DFT results

Sb on the Cr site in C15 Cr2Nb (on 1 of 16 sublattice sites) was studied in PET-OMat-S (machine-learned potential), where its ΔE_sub equals 0.20 eV.
Within LDA, WMoSTe3 (P21/m) is found to have a mean atomic volume of 22.7 Å3/atom.
MnCoO4 (C2/m) was studied in MGGAC, where its magnetization M equals 0.67 μB/atom.
SrPtSn3 (Fmm2) was studied in HSE06, where its mean atomic volume equals 26.1 Å3/atom.
A neutral vacancy on the H sublattice in tetragonal CuKH2 (I-42d) (supercell of 32 atoms) was studied in PBE0, where its calculated HOMO-LUMO energy gap ΔE_HL equals 1.512 eV, its net μ_spin per cell equals 1 Bohr magnetons and its largest local spin magnetic moment μ_spin equals 0.065 Bohr magnetons.
Within r2SCAN, Ba on the Sr site in hexagonal Zn2NiSr2P3 (P6_3/mmc) (on 1 of 12 sublattice sites) (remark: doubtful) is found to have a spin polarisation of the electronic states near the Fermi level of -22.77 % and a net μ_spin per cell of 1.812 Bohr magnetons.
The (11-20) surface of Ga3AlP3Sb (R3m) (4.0 Å film) was studied in r2SCAN, where its ionisation energy equals 5.69 eV.
Within HSE06, orthorhombic Al2Ni (100) (Immm) (t_film = 6.2 Å) is found to have a D(E) averaged from about 0.2 eV below to about 0.2 eV above E_F of 0.225 states/eV per atom.
Within r2SCAN+rVV10, Al on the Zn site in rhombohedral MnBi2ZnO6 (R3) (on 1 of 4 sublattice sites) is found to have a net μ_spin per cell of 13 Bohr magnetons and a largest local spin magnetic moment μ_spin of 3.386 Bohr magnetons.
Within MS-PBEl, a neutral C interstitial in Y3Pd8Cu (Cm) (36-atom cell, from the pure elements) (remark: doubtful: it includes the strain energy of another functional's geometry) is found to have a formation energy E_f of 1.46 eV.
Within r2SCAN, tetragonal RhCaAsF (P4/nmm) is found to have a calculated band gap E_g of 0.00 eV.
Within PBEsol, Ge on the O site (6-fold site) in T′-lanthanum copper oxide (on 1 of 20 sublattice sites) is found to have a ΔE_sub of 3.64 eV.
Within WC, gamma-zirconium monohydride (101) (t_film = 5.4 Å) (remark: doubtful: it includes the strain energy of another functional's geometry) is found to have a surface energy σ of 1.69 J/m2.
MgSn2As2 (R-3m) was studied in rVV10, where its D(E) averaged from about 0.2 eV below to about 0.2 eV above E_F equals 0.258 states/eV per atom.
Within PBEsol, hexagonal ZnBa (11-20) (P6_3/mmc) (t_film = 11.5 Å) is found to have a surface energy σ of 0.56 J/m2.
Within PET-MAD-S 1.6 (machine-learned potential), BaMgAg2In (I-4m2) is found to have a mean atomic volume of 26.4 Å3/atom.
Within TM, Ga on the Si site in hexagonal ordered Ti5Ge1.5Si1.5 (P-62m) (on 1 of 6 sublattice sites) is found to have a D(E) averaged from about 0.4 eV below to about 0.4 eV above E_F of 0.704 states/eV per atom.
Within HISS, a freestanding sheet of tetragonal phosphonium bromide (PH4Br) (P4/nmm) (2L) is found to have a calculated band gap E_g of 5.13 eV.
Within LDA, ZrO2 (Pbcn) is found to have a hole effective mass (harmonic mean over directions) of 2.233 m_e.
A neutral Sc self-interstitial in tetragonal BiNi2Sc5 (I4/mcm) (supercell of 32 atoms) was studied in r2SCAN, where its largest atomic shift in the host crystal equals 0.547 Å.
rhombohedral AlAuSr2 (11-20) (R3m) (t_film = 9.0 Å) was studied in MS0, where its work function φ equals 2.92 eV.
Within r2SCAN, monoclinic Al2Ga2PSb3 (Cm) is found to have a calculated direct band gap of 0.783 eV.
orthorhombic Hg2CdSTe2 (100) (Cmc2_1) (t_film = 13.3 Å) was studied in r2SCAN, where its ionisation energy equals 5.54 eV.
A thin (10-10)-oriented layer of chromium monogermanide (CrGe) (thickness ~12 Å, Ga replacing the outermost Ge atoms) was studied in r2SCAN, where its work function φ equals 4.55 eV.